DFT results

Formula & Space group & System & Theory & Remark & Result & expt. \\
\hline
MgGa2GeN4 & Pmm2 & - & HISS & - & volume 11.4 Å³/atom & - \\
Mg3GeO & Pm-3m & - & vdW-DF2 & without LO-TO splitting & highest zone-center phonon 383 cm-1 & - \\
Sc2O2Se & P-3m1 & - & LC-ωPBE & - & volume 14.2 Å³/atom & - \\
Ta2VC3 & P-3m1 & - & PET-OMAD-S (machine-learned potential) & - & formation energy -0.61 eV/atom & - \\
ordered Sn0.125Si0.875 & P3m1 & +2.4% biaxial strain in the (0001) plane & PET-MAD-S 1.6 (machine-learned potential) & - & volume 22.7 Å³/atom & - \\
Y6Al2O & Fm-3m & - & LAK & - & density of states within about 0.2 eV of the Fermi level 0.953 states/eV per atom & - \\
TaW2N3 & P31m & - & DFT-r2SCAN & - & density of states within about 0.4 eV of the Fermi level 0.507 states/eV per atom & - \\
BaCaAg2Te2F2 & P4mm & - & DFT-PBEsol & - & volume 22.0 Å³/atom & - \\
ScInS2 & R3m & - & DFT-HSE06 & - & calculated smallest direct gap 2.002 eV & - \\
ordered ZnS0.25Te0.75 & I-42m & - & PBEsol+D3 & - & hole mass (harmonic mean over directions) 0.233 m_e & - \\
Ta2V3Ni & R-3m & - & MACE-MPA-0 (machine-learned potential) & - & elastic constant C44 75.71 GPa; Poisson's ratio (Hill average) 0.324; longitudinal speed of sound in a polycrystal 5.263 km/s; transverse speed of sound in a polycrystal 2.687 km/s; elastic Debye temperature 365.7 K & - \\
RbNaCdO2 & C2/m & - & MACE-MPA-0 (machine-learned potential) & - & volume 19.0 Å³/atom & - \\
InGaSb2 & P3m1 & - & DFT-r2SCAN & - & lowest optical phonon at the zone centre (negative if imaginary) 25.40 cm⁻¹; mean lattice thermal conductivity at 300 K 11.12 W/(m K); lattice thermal conductivity across the c axis at 300 K 12.35 W/(m K); mean lattice thermal conductivity at 300 K with a single isotope of each element 11.22 W/(m K) & Ga0.5In0.5Sb (alloy, F-43m): thermal conductivity = 0.053 W/(cm K) (polycrystal, 300 K) \\
ordered Ga0.5Al0.5N & P4/mmm & +3% uniaxial strain along [100] & PET-MAD-S 1.6+D3(BJ) (machine-learned potential) & - & mean lattice thermal conductivity at 300 K 16.32 W/(m K); lattice thermal conductivity across the c axis at 300 K 17.47 W/(m K); lattice thermal conductivity along the c axis at 300 K 14.02 W/(m K); mean lattice thermal conductivity at 300 K with a single isotope of each element 16.42 W/(m K) & - \\
Rb2KTeH & P4/mmm & +2% uniaxial strain along [100] & r2SCAN+D3(BJ)-ATM & - & static dielectric constant 11.2 & - \\
Cu2ZnCl4 & I-42m & - & DFT-HSE06 & - & calculated smallest direct gap 3.135 eV; hole mass (harmonic mean over directions) 1.699 m_e & - \\